First-principles data

formula	symmetry	case	theory	remark	result
Mo impurity at the Σ9 (114)[1-10] symmetric tilt grain boundary in body-centered cubic W	-	solute swapped for a W atom 1.4 Å from the plane of the boundary, one per 0.85 nm² of boundary area	r²SCAN	this method missed its lab check	segregation energy from substitutional solution in bulk tungsten (negative when the solute is bound) -0.08 eV
layered hexagonal (held flat) AlN with Mg on 25% of the cation sites and Ta on 12.5% of the cation sites	-	clamped to the wurtzite phase's (0001) plane at 0% biaxial strain, one quasi-random Al30Mg12Ta6N48 cell	r2SCAN+rVV10	-	N effective coordination number 3.8; mean bond distance of N to its bonded neighbours 1.891 Å
non-crystalline In–Ga–Zn oxide with [In]:[Ga]:[Zn] = 3:1:2	-	In atom (bonded to 5 O; 4.00 Å from the defect) at an O vacancy (charge 0; the missing O was bonded to 2 In and 1 Ga; nearest metals In at 1.7 Å, In at 1.9 Å, Ga at 2.3 Å, In at 3.3 Å and In at 3.7 Å)	HSE06 on r2SCAN geometries	such values missed their lab check, which had only other elements; a learned potential made the glass; it may ionize in a larger cell	¹¹⁵In quadrupole coupling C_Q (eQV_zz/h) -218 MHz
gas-phase reaction Hf(iBu)(OMe)3 → HfH(OMe)3 + Me2C=CH2	-	-	transition-state theory on ωB97M-V//PBE0-D3(BJ)	not checked against measurements	base-10 logarithm of the high-pressure limiting rate constant (in s⁻¹) at 200 °C -1.9; base-10 logarithm of the high-pressure limiting rate constant (in s⁻¹) at 300 °C 0.7; base-10 logarithm of the high-pressure limiting rate constant (in s⁻¹) at 400 °C 2.6
Ge	Fd-3m, no. 227	glide on (111) with slip vector 1/6[11-2], slip between the narrowly spaced planes (glide set), 3% out-of-plane compression, p–V-type work against that constant normal stress counted	PBEsol on r2SCAN geometries	not checked against measurements	unstable stacking-fault energy, relaxed only along the normal 1649 mJ/m²; generalized stacking fault energy (GSFE) at the end of the slip path, relaxed only normal to the fault plane 88.6 mJ/m²
AP-stacked WSe2/MoSe2 vdW heterobilayer (bottom → top, AbA CbC)	-	stacking written from the bottom layer up, anion sites capitalized, lattice mismatch fully accommodated by strain	r2SCAN+rVV10	not checked against measurements	valence band edge E_v at the zone centre relative to the vacuum above the top surface -5.351 eV; wavefunction weight on layer 1 from the bottom at the valence band edge E_v 60 %; wavefunction weight on layer 2 from the bottom at the valence band edge E_v 40 %; K-point conduction-band minimum (CBM) measured from the upper-surface vacuum level -4.004 eV; layer 1 character of the conduction-band minimum (bottom layer = 1) 0.00 %; layer 2 character of the conduction-band minimum (bottom layer = 1) 100 %
alpha-Al2O3	R-3c	Sb on Al's site, net spin 1 μB at charge +1 and 0 μB at charge 0	HSE	one charge is never the lowest (negative U); such barriers missed their lab check, and real ones can be far lower	Marcus barrier for electron capture in charge state +1 1.09 eV; height of the crossing point above the initial-state minimum in the configuration coordinate diagram, hole capture at q = 0 1.56 eV; E_b (Marcus), hole capture, q = 0 1.09 eV
interstitial Se atom inside a free-standing 2H-WSe2 monolayer at −2% biaxial strain	-	-	HSE	the same atoms are lower as another defect; such sites, shapes and spins missed their lab check	spin magnetic moment per supercell, charge state +2 0.0 μ_B; spin magnetic moment per supercell, charge state +1 1 μ_B; spin magnetic moment per supercell, charge state -2 2 μ_B